ordered Cd0.8Zn0.2S in I-4m2, no. 119 by BEEF-vdW → bulk modulus B0 53 GPa
ScGa in Pnma, no. 62, on the lattice of ScSi by r²SCAN → bulk modulus B0 122 GPa
Y4CuAg2In in R-3m, no. 166 by PET-MAD-S 1.6 (machine-learned potential) → bulk modulus B0 63 GPa
La2Rh3Cd in R-3m, no. 166, on the lattice of La2Rh3Zn by PBEsol → bulk modulus B0 161 GPa
CoPt3 in Pm-3m, no. 221 by r²SCAN → bulk modulus B0 244 GPa
CoAg6Al in P4/mmm, no. 123 by PET-OMat-S (machine-learned potential) (remark: not the ground state) → bulk modulus B0 96 GPa
PtCo3Al4 in Im-3m, no. 229 by HSE06 (remark: doubtful) → bulk modulus B0 152 GPa
KBaAs in F-43m, no. 216, on the lattice of KBaSb by r²SCAN → bulk modulus B0 11 GPa